| compound | space group | theory | remark | highest optical phonon frequency at Γ [cm-1] |
|---|---|---|---|---|
| AlGa3N2P2 | P3m1 | MACE-MPA-0 (machine-learned potential) | without LO-TO splitting | 512 |